Calculations on LaCrGe3 (space group P63/mmc, No. 194) (spins ferromagnetic) with GGA-PBE yield a ΔE_f of -0.45 eV/atom. With SCAN, we obtain for Co2PtNiSi4 (space group Pm, No. 6) (remark: doubtful: it includes the strain energy of another functional's geometry) a ΔE_f of -0.59 eV/atom. Calculations on Al3V3N8 (space group P-6, No. 174) with MACE-MPA-0 (machine-learned potential) yield a ΔE_f of -0.91 eV/atom. With r²SCAN, we obtain for Cu4As2Se (space group P-6m2, No. 187) a ΔE_f of 0.22 eV/atom. Calculations on Cd4SSeTe2 (space group R3m, No. 160) with LDA (remark: doubtful: it includes the strain energy of another functional's geometry) yield a ΔE_f of -0.40 eV/atom. With GGA-PBE, we obtain for RbZn2BO3F2 (space group R32) a ΔE_f of -2.18 eV/atom. Calculations on Li3CaGaTe4 (space group P-43m, No. 215) with PET-OMAD-S (machine-learned potential) yield a ΔE_f of -0.73 eV/atom. Calculations on PbSiAs2 (space group P3m1, No. 156) with LAK (remark: doubtful: it includes the strain energy of another functional's geometry) yield a ΔE_f of 0.33 eV/atom. With GGA-PBEsol, we obtain for Ga3AsSb2 (space group I-4m2, No. 119) a ΔE_f of -0.17 eV/atom. With SevenNet-l3i5 (machine-learned potential), we obtain for Pb2TeSeO6 (space group Pm) a ΔE_f of -1.08 eV/atom. Calculations on LiCd5O3F5 (space group R3m) with SevenNet-0 (machine-learned potential) yield a ΔE_f of -1.73 eV/atom. Calculations on Mg4SnSiO8 (space group F-43m, No. 216) with SevenNet-l3i5 (machine-learned potential) yield a ΔE_f of -2.46 eV/atom. Calculations on PtNiSi2 (space group P4mm, No. 99) with r²SCAN (remark: doubtful: it includes the strain energy of another functional's geometry) yield a ΔE_f of -0.46 eV/atom. With PET-OMAD-S (machine-learned potential), we obtain for AlB12C2 (space group R-3m) a ΔE_f of -0.05 eV/atom. Calculations on La3CoAl2O9 (space group P4/mmm) with GGA-PBEsol yield a ΔE_f of -3.08 eV/atom. With MACE-MPA-0 (machine-learned potential), we obtain for LuGaO3 (space group C2/m, No. 12) a ΔE_f of -2.83 eV/atom. Calculations on Si2GeP4 (space group P21/m, No. 11) with GGA-PBE yield a ΔE_f of 0.13 eV/atom. Calculations on WTiV2O8 (space group C2/m, No. 12) with LAK (remark: doubtful: it includes the strain energy of another functional's geometry) yield a ΔE_f of -2.80 eV/atom. Calculations on A15 V3Sb with LDA (remark: doubtful: it includes the strain energy of another functional's geometry) yield a ΔE_f of -0.21 eV/atom. With PET-OMat-S (machine-learned potential), we obtain for HfTa2Nb2N5 (space group Amm2, No. 38) a ΔE_f of -1.15 eV/atom. With RPBE, we obtain for ordered Ni2Ge0.25Si0.75 (space group Pm, No. 6) (remark: doubtful: it includes the strain energy of another functional's geometry) a ΔE_f of -0.43 eV/atom. Calculations on B5As2Sb3 (space group R3m, No. 160) with PET-OMat-S (machine-learned potential) yield a ΔE_f of 0.28 eV/atom. With GGA-PBEsol, we obtain for Zr6AlSiC4 (space group P-6m2, No. 187) a ΔE_f of -0.87 eV/atom. With GGA-PBE, we obtain for a sheet of TaMoTe4 a ΔE_f of -0.31 eV/atom. With SevenNet-l3i5 (machine-learned potential), we obtain for Zr2NbN3 (space group P-3m1, No. 164) a ΔE_f of -1.45 eV/atom. With GGA-PBEsol, we obtain for FeNiB2 (space group I-4m2, No. 119) a ΔE_f of -0.38 eV/atom. With LDA, we obtain for Cu2AlGaO4 (space group Imm2, No. 44) (remark: doubtful: it includes the strain energy of another functional's geometry) a ΔE_f of -2.02 eV/atom. Calculations on Ag4Te3 (space group R-3m, No. 166) with r²SCAN (remark: doubtful: it includes the strain energy of another functional's geometry) yield a ΔE_f of -0.01 eV/atom. Calculations on Ga6P5As (space group Cm) with GGA-PBE yield a ΔE_f of -0.28 eV/atom. Calculations on cubic perovskite lead hafnate with SevenNet-l3i5 (machine-learned potential) yield a ΔE_f of -2.55 eV/atom. Calculations on Li3Hg2SbO6 (space group C2/m) with LDA yield a ΔE_f of -1.56 eV/atom. Calculations on NiSbP (space group P213, No. 198) with GGA-PBE yield a ΔE_f of -0.24 eV/atom.